Compound & Symmetry & Method & Bulk modulus K [GPa] \\
\hline
AlCuHg$_2$Se$_4$ & I-42m, No. 121 & PET-OMAD-S (machine-learned potential) & 59 \\
In$_2$S$_2$SnTe$_3$ & P1, No. 1 & PET-OMAD-S (machine-learned potential) & 17 \\
Au$_4$Ba$_2$CdMgZn$_2$ & C222, No. 21 & DFT (PBEsol) & 61 \\
SnPtS2Te2 & P3m1 & HSE06+D3(BJ) & 46 \\